{"compound": "tetragonal hafnium dioxide", "system": "Sr_Hf center", "method": "r2SCAN meta-GGA", "remark": "this charge state isn't settled", "Bader charge of the Sr atom (defect charge 0) [e]": 1.60, "Bader charge of the Sr atom (defect charge -2) [e]": 1.57}
{"compound": "OH-terminated α-cristobalite SiO2(101) with 4.9 single Si-OH groups per nm²", "system": "band of the Mo-Cl stretch of Cl bonded to Mo (one mode per cell) at the reacting site before the step O-MoCl3(OH)* + H2O → O-MoCl2(OH)2* + HCl (earlier: MoCl5 binds at O-H and loses Cl as HCl, then H2O replaces the grafted group's Cl with OH, releasing HCl), A_cell = 1.6 nm²", "method": "r²SCAN+rVV10", "remark": "not checked against measurements; less sure, as it couples to atoms that were held", "infrared intensity (per cell, field normal to the surface) [km/mol]": 42}